When monoclinic Fe3Ge2O8 [P2_1/c, no. 14] is calculated with r2SCAN+U (remark: without scattering by spins), the lattice thermal conductivity along a at 300 K by the Boltzmann equation in r2SCAN+U is 6.28 W/(m K), the lattice thermal conductivity along b at 300 K by the Boltzmann equation in r2SCAN+U is 7.50 W/(m K), the lattice thermal conductivity along c at 300 K by the Boltzmann equation in r2SCAN+U is 6.25 W/(m K), the lattice thermal conductivity in its best direction at 300 K by the Boltzmann equation in r2SCAN+U is 7.50 W/(m K) and the mean lattice thermal conductivity with one isotope of each element at 300 K by the Boltzmann equation in r2SCAN+U is 6.86 W/(m K).